Calculated properties

formula & space group & theory & volume [Å^3/atom] \\
\hline
chromium manganese phosphide (CrMnP) & P$\bar{6}$2m & r2SCAN & 13 \\